DFT results

Crystal & Functional & Remark & Result \\
\hline
AlH$_2$I on Al-terminated RuAl(100) & rev-vdW-DF2 & this method missed its lab check on binding energies & Gibbs adsorption energy within the harmonic approximation at 200 °C and 10 Pa -1.21 eV; Gibbs adsorption energy within the harmonic approximation at 300 °C and 10 Pa -0.93 eV; Gibbs adsorption energy within the harmonic approximation at 400 °C and 10 Pa -0.66 eV \\
surface reaction Al(CH$_3$)$_3$Br_ads → Al(CH$_3$)$_2$Br_ads + CH$_3$_ads on Al$_3$Ta(110), Al termination & optB88-vdW//rev-vdW-DF2 & the same calculation in rev-vdW-DF2 missed its lab check & forward barrier E$_a$,fwd, referenced to the adsorbed reactant 0.39 eV \\